DFT results

DFT (PBEsol) run on corundum (Al2O3), S-for-O substitution complexed with the O vacancy (S_O–V_O), most stable configuration on the diffusion path (remark: a rival form or path lies close; not checked against measurements) finished: lowest eigenvalue of the elastic dipole tensor in charge state 0 (positive for lattice expansion) = 12.9 eV, median of the three elastic dipole tensor eigenvalues for the defect with charge 0 (positive when the crystal tends to expand) = 16.5 eV, maximum eigenvalue of the elastic dipole tensor P_ij for q = 0 (positive = expansive) = 25.9 eV